| crystal | system | method | remark | share of the named motion in the band [%] |
|---|---|---|---|---|
| Si(001)-(2×1) surface terminated with hydrogen except at the reaction site | band of the bend of H bonded to Ge and Si (the higher in wavenumber of 2 such; one mode per cell) at the reacting site after the step Cl* + H* → HCl(g) (with both atoms from the first of two neighbouring top atoms that aren't dimerised (SiH-Cl and GeH-H); each site atom also has an outer H), 2.4 nm² cell | r²SCAN+rVV10 | the product may have lower forms | 75 |
| H-terminated 4H-SiC(0001) (one H per surface Si atom) | band of the rock of CH3 bonded to Si (the 2nd highest in wavenumber of 3 such; 2 modes per cell) at the reacting site after the step Si-H* + SiMe3(NMe2) → Si-SiMe3* + HNMe2, 1.0 nm² cell | r²SCAN+rVV10 | the product may have lower forms | 74 |
| (0001) face of beta-Si3N4 carrying 6.0 NH2 sites and 6.0 NH sites per nm² | band of the antisymmetric Si-N stretch of NH bonded to two Si (one mode per cell) at the reacting site before the step N-H* + Hf(OMe)4 → N-Hf(OMe)3* + MeOH, 1.5 nm² cell | r²SCAN+rVV10 | less sure, as it couples to atoms that were held | 62 |
| amorphous SiO2 surface with 4.1 OH groups per nm² | band of the rock of CH3 bonded to N (the lower in wavenumber of 2 such; 3 modes per cell) at the reacting site after the step O-H* + SiMe3(NMe2) → O-SiMe2(NMe2)* + CH4, 1.5 nm² cell | r²SCAN+rVV10 | one small patch, and a learned potential made the glass; noisy force constants; the product may have lower forms | 52 |